We ran r2SCAN+D3(BJ)-ATM on an aluminum atom occupying a silicon lattice site in Mg$_{4}$TiSiO$_{8}$ (C2/m) (1 of 4 replaced) and found that its net μ$_{spin}$ per cell is 1 μ_B and its largest local spin magnetic moment μ$_{spin}$ is 0.095 μ_B.
When a selenium atom occupying a chlorine lattice site in K$_{4}$HClBr$_{2}$ (P2/m) (1 of 4 replaced) is calculated with r2SCAN, the net μ$_{spin}$ per cell is 1 μ_B.
When a tungsten atom occupying a vanadium lattice site (next to 6 S) in MoVS$_{3}$Se (P3m1) (1 of 6 replaced) is calculated with HSE06+D3(BJ) (remark: doubtful), the net μ$_{spin}$ per cell is 4.719 μ_B.
We ran rev-vdW-DF2 on a carbon atom occupying a sulfur lattice site in GeS$_{2}$ (germanium(IV) sulfide) (P4$_{2}$/nmc) (1 of 16 replaced) and found that its net μ$_{spin}$ per cell is 1.998 μ_B and its largest local spin magnetic moment μ$_{spin}$ is 0.782 μ_B.
When a carbon atom occupying an oxygen lattice site (site 4 of 5) in triclinic CaGe$_{2}$O$_{5}$ (C doping level: 10%) is calculated with TASK, the net μ$_{spin}$ per cell is 2 μ_B and the largest local spin magnetic moment μ$_{spin}$ is 0.907 μ_B.
When Sn substituting for In in Li2InGaS4 (I-4) (1 in 4) is calculated with LMBJ, the net μ$_{spin}$ per cell is 1 μ_B and the largest local spin magnetic moment μ$_{spin}$ is 0.214 μ_B.
When magnesium on the lithium site (Mg_Li) in a sheet of Li2PdI6 (on 1 of 8 sublattice sites) is calculated with TM, the net μ$_{spin}$ per cell is 1 μ_B and the largest local spin magnetic moment μ$_{spin}$ is 0.121 μ_B.
We ran r2SCAN+rVV10 on Cr substituting for Cu in CuSiO3 (Pmma) (1 in 6) (remark: not the ground state) and found that its net μ$_{spin}$ per cell is 7 μ_B and its largest local spin magnetic moment μ$_{spin}$ is 2.503 μ_B.
We ran DD-r2SCANH on Al substituting for Sn in SnS2 (I-42d) (1 in 10) and found that its net μ$_{spin}$ per cell is 1 μ_B.
When a cadmium atom occupying a copper lattice site in BaCu$_{2}$O$_{2}$ (I4$_{1}$/amd) (1 of 12 replaced) is calculated with PBEsol (remark: doubtful: the moment doesn't fit the electron count, so bands are partly filled on this k-mesh), the net μ$_{spin}$ per cell is 0.778 μ_B and the largest local spin magnetic moment μ$_{spin}$ is 0.079 μ_B.
We ran r2SCAN on a neutral aluminum-site vacancy (site 1 of 5) in Ga$_{2}$Al$_{5}$P$_{4}$As$_{3}$ (R3m) (42-atom simulation cell) (remark: doubtful: the moment doesn't fit the electron count, so bands are partly filled on this k-mesh) and found that its net μ$_{spin}$ per cell is 2.872 μ_B and its largest local spin magnetic moment μ$_{spin}$ is 0.407 μ_B.
When a neutral Rb vacancy in RbVBr3 (P63/mmc) (30-atom cell) is calculated with PBEsol, the net μ$_{spin}$ per cell is 17 μ_B and the largest local spin magnetic moment μ$_{spin}$ is 2.468 μ_B.
When an arsenic atom occupying a selenium lattice site (site 2 of 3) in Cs$_{2}$La$_{2}$SSe$_{3}$ (P3m1) (As doping level: 16.7%) is calculated with PBEsol+D3, the net μ$_{spin}$ per cell is 0.918 μ_B and the largest local spin magnetic moment μ$_{spin}$ is 0.708 μ_B.
We ran mBJ on a neutral nitrogen-site vacancy (site 1 of 2) in beta-trisilicon tetranitride (28-atom simulation cell) and found that its net μ$_{spin}$ per cell is 1 μ_B and its largest local spin magnetic moment μ$_{spin}$ is 0.111 μ_B.
We ran TASK on a lithium atom occupying a platinum lattice site in K$_{3}$PtH$_{5}$ (P4/mbm) (1 of 4 replaced) and found that its net μ$_{spin}$ per cell is 1 μ_B and its largest local spin magnetic moment μ$_{spin}$ is 0.113 μ_B.
When As substituting for S (site 1 of 5) in CdZn5S5Se (Cm) (1 in 15) is calculated with HSE06 (remark: doubtful), the net μ$_{spin}$ per cell is 0.000 μ_B and the largest local spin magnetic moment μ$_{spin}$ is 0.000 μ_B.
We ran PBEsol on a vanadium atom occupying a titanium lattice site in Ag$_{3}$TiF$_{7}$ (R3m) (1 of 4 replaced) and found that its net μ$_{spin}$ per cell is 1 μ_B and its largest local spin magnetic moment μ$_{spin}$ is 0.848 μ_B.
We ran PBEsol on a hafnium atom occupying a niobium lattice site in Ca$_{2}$LaNbO$_{6}$ (R3) (1 of 4 replaced) and found that its net μ$_{spin}$ per cell is 1 μ_B and its largest local spin magnetic moment μ$_{spin}$ is 0.149 μ_B.
We ran PBEsol on a palladium atom occupying a vanadium lattice site in scheelite-type yttrium vanadate (1 of 8 replaced) and found that its net μ$_{spin}$ per cell is 1 μ_B and its largest local spin magnetic moment μ$_{spin}$ is 0.282 μ_B.
When N substituting for O (site 1 of 4) in K2PbO2 (P-1) (1 in 16) is calculated with r2SCAN, the net μ$_{spin}$ per cell is 1 μ_B and the largest local spin magnetic moment μ$_{spin}$ is 0.793 μ_B.
We ran HSE03 on neutral boron at an interstitial site in CoNiInSb (Pmma) (32-atom simulation cell) (remark: doubtful) and found that its net μ$_{spin}$ per cell is 10.95 μ_B.
We ran HSE03 on a tantalum atom occupying a vanadium lattice site (6-fold site) in HfNbV$_{2}$O$_{8}$ (Cm) (1 of 6 replaced) and found that its net μ$_{spin}$ per cell is 9 μ_B and its largest local spin magnetic moment μ$_{spin}$ is 1.648 μ_B.
We ran PBEsol on a manganese atom occupying a zinc lattice site in zincblende zinc(II) sulfide (F$\bar{4}$3m) (1 of 16 replaced) and found that its net μ$_{spin}$ per cell is 5 μ_B and its largest local spin magnetic moment μ$_{spin}$ is 4.088 μ_B.
We ran mBEEF on a cadmium atom occupying a niobium lattice site in fergusonite yttrium orthoniobate (C2/c) (1 of 4 replaced) and found that its net μ$_{spin}$ per cell is 3 μ_B and its largest local spin magnetic moment μ$_{spin}$ is 0.479 μ_B.
We ran rVV10 on a platinum atom occupying a lead lattice site in rocksalt lead(II) selenide (Pt doping level: 3.7%) and found that its net μ$_{spin}$ per cell is 2 μ_B and its largest local spin magnetic moment μ$_{spin}$ is 0.718 μ_B.
We ran PBEsol on a tin atom occupying an arsenic lattice site in Na$_{3}$AsSe$_{3}$ (R3c) (1 of 4 replaced) (remark: doubtful) and found that its net μ$_{spin}$ per cell is 0.500 μ_B and its largest local spin magnetic moment μ$_{spin}$ is 0.107 μ_B.
When Ga substituting for Ge in Sr2GeO4 (P21/c) (1 in 4) is calculated with r2SCAN, the net μ$_{spin}$ per cell is 1 μ_B and the largest local spin magnetic moment μ$_{spin}$ is 0.579 μ_B.
We ran r2SCAN on a neutral Sc vacancy (13-fold site) in Mg3Sc4Rh (P4/mmm) (32-atom cell) (remark: doubtful) and found that its net μ$_{spin}$ per cell is 2.812 μ_B.
When a bromine atom occupying a selenium lattice site in Mg$_{4}$SeTe$_{3}$ (R3m) (1 of 4 replaced) is calculated with PBEsol (remark: doubtful), the net μ$_{spin}$ per cell is 0.342 μ_B and the largest local spin magnetic moment μ$_{spin}$ is 0.011 μ_B.
We ran EV93 on a neutral native iridium interstitial in Fr$_{3}$IrF$_{6}$ (Fm$\bar{3}$m) (30-atom simulation cell) and found that its net μ$_{spin}$ per cell is 0.993 μ_B.
We ran LDA on a neutral scandium-site vacancy (site 1 of 2) in ScAlN$_{2}$ (P2/m) (24-atom simulation cell) (remark: doubtful: the moment doesn't fit the electron count, so bands are partly filled on this k-mesh) and found that its net μ$_{spin}$ per cell is 2.129 μ_B and its largest local spin magnetic moment μ$_{spin}$ is 0.376 μ_B.
When an iron atom occupying a magnesium lattice site (4-fold site) in majindeite (Mg$_{2}$Mo$_{3}$O$_{8}$) (1 of 4 replaced) is calculated with AM05, the net μ$_{spin}$ per cell is 4.015 μ_B.